{"compound": "Hf3TiBi2P2", "space_group": "P3m1", "method": "PET-MAD-S 1.6 (machine-learned potential)", "bulk modulus [GPa]": 116}
{"compound": "Sb2S3", "space_group": "P21/c", "system": "two-dimensional structure, number of layers: 1", "method": "HSE06+D3", "electron affinity [eV]": 3.24}
{"compound": "cesium cobalt sulfide CsCo2S2", "space_group": "I4/mmm", "method": "GGA-PBEsol", "lattice constant a [Å]": 3.710, "lattice constant c [Å]": 13.64, "density [g/cm³]": 5.573, "mean distance to the nearest neighbour [Å]": 2.445, "shortest distance between two atoms [Å]": 2.194}
{"compound": "rock salt ZrN", "space_group": "Fm-3m", "system": "iron-on-zirconium substitution, 1 in every 16 substituted", "method": "GGA-PBEsol", "substitution energy [eV]": 4.18}